[transition-state theory on r2SCAN+rVV10] amorphous HfO2 with 6.7 OH per nm², reaction O-[C3H9Si]* + HfI4 → O-HfI3* + [C3H9Si]I at a full inhibitor layer of (dimethylamino)trimethylsilane (bound by SiMe3(NMe2) + H* → SiC3H9* + C2H7N; 2.5 per nm²), less one molecule per cell,, 1.19 nm² cell, gas at 10 Pa (remark: not checked against measurements; one patch of a glass that a learned potential made; with estimated vibrations): common logarithm of the net per-site reaction rate in s⁻¹ at 250 °C, competition from other reactions ignored = -2.2, common logarithm of the net per-site reaction rate in s⁻¹ at 350 °C, competition from other reactions ignored = -2.1